θ-CuAl₂(100) (Al-term.) + 1 O(ads) per cell (as-cut d_12 = 1.09 Å, second layer (Al), 115 Å² surface cell) was studied in DFT-r2SCAN (remark: the bare face reconstructs in this cell), where its d_Al-O (mean, added atom–substrate bonds) equals 1.85 Å.